First-principles data

Ca11Mg9Zn4 (Cmmm)
functional: r2SCAN meta-GGA
density of states at the Fermi level: 0.81 per eV per atom

tetragonal Tl$_2$CrBr$_4$ (I4/mmm)
functional: r2SCAN+U+rVV10
real relative permittivity (n² − k²) at 633 nm: 4.6
imaginary part of the dielectric function at 633 nm: 0.27

YPoI (Pmmn)
functional: r2SCAN+rVV10
in-plane electron effective mass: 0.52 m_0
DOS effective mass m$_d$* of the conduction band: 1.2 m_0
conduction-band effective DOS at 300 K: 3.4e+19 cm⁻³
energy distance from the lowest conduction band to the next: 0.00 eV
hole mass: 0.47 m_0
intralayer hole effective mass: 0.31 m_0

hexagonal Zr$_3$RhIr$_2$Zn$_3$ (P-62m)
functional: r2SCAN meta-GGA
density of states at the Fermi level: 0.84 per eV per atom

triclinic SbH$_3$SO$_4$F$_6$ (P-1)
functional: r2SCAN+rVV10
Bader volume averaged over Sb sites: 8.1 Å^3
Bader volume averaged over H sites: 1.2 Å^3
Bader volume averaged over S sites: 3.6 Å^3
Bader volume averaged over O sites: 16.1 Å^3
Bader volume averaged over F sites: 15.0 Å^3

monoclinic Ir$_2$ZnIn$_2$ (C2/c)
functional: r2SCAN meta-GGA
volume per atom: 18 Å3/atom

orthorhombic RbSrCl₃ (Pnma)
functional: r2SCAN+rVV10
E$_{hull}$: 33 meV per atom
atomization energy per atom: 4.00 eV per atom
theoretical density: 2.85 g/cm^3

orthorhombic Mg$_3$Pd$_3$Zn$_2$ (Immm)
functional: r2SCAN meta-GGA
real relative permittivity (n² − k²) at 633 nm: -15
imaginary part of the dielectric function at 633 nm: 11

trigonal PdAs$_2$O$_6$ (P-31m)
functional: r2SCAN meta-GGA
T$_N$: 140 K
mean-field ordering temperature: 194 K
Θ$_{CW}$: -194 K
magnon bandwidth: 50 meV
fastest spin-wave speed: 36 km s⁻¹
lowest magnon velocity: 26 km s⁻¹
expt.: Néel temperature 150 K (approximate)

orthorhombic NaBeScTe$_3$ (Cmcm)
functional: r2SCAN+rVV10
E$_{hull}$: 61 meV per atom
atomization energy per atom: 3.82 eV per atom
theoretical density: 4.74 g/cm^3
ΔH$_f$ (incl. SOC): -1.023 eV per atom

orthorhombic V$_6$Cr$_5$Co (Immm)
functional: r2SCAN meta-GGA
cobalt site moment: 1.12 μ_B

tetragonal Y$_2$CrAuC (P4/mmm)
functional: r2SCAN meta-GGA
ε$_2$^inter(3 eV): 9.0
ε$_2$^inter(5 eV): 7.0

triclinic C$_{12}$H$_{22}$N$_4$O$_{10}$ (P-1)
functional: r2SCAN+rVV10
average Bader charge of C: 0.79 e
average Bader charge of H: 0.39 e
average Bader charge of O: -1.26 e
average Bader charge of N: -1.37 e

Na3Tl3SnCl8 (R-3m), 119Sn Mössbauer spectrum
functional: r2SCAN+rVV10
chemical isomer shift of tin relative to SnO$_2$ or CaSnO$_3$: 4.39 mm/s
tin quadrupole splitting Δ: -0.08 mm/s
tin electric field gradient (V$_{zz}$): 1.01 ×10²¹ V/m²
asymmetry parameter of the electric field gradient at Sn: 0.00

triclinic BaCa$_2$OsO$_6$(O$_2$) (P-1)
functional: r2SCAN shifted to the HSE06 gap
refractive index at 589 nm for light polarized nearly perpendicular to the ab plane: 2.90
n(589 nm) at 11° from the b axis: 3.04
n(589 nm) at 12° from the a axis: 3.50

tetragonal La$_2$Pt$_4$GeP$_3$ (P-4m2)
functional: r2SCAN meta-GGA
lanthanum 5d occupation number per atom: 2.2
DOS-weighted average of E − E$_F$ over occupied La 5d states: -3.18 eV
lanthanum 4f occupation number per atom: 0.2
DOS-weighted average of E − E$_F$ over occupied La 4f states: -2.20 eV
platinum 5d occupation number per atom: 8.8
DOS-weighted average of E − E$_F$ over occupied Pt 5d states: -4.09 eV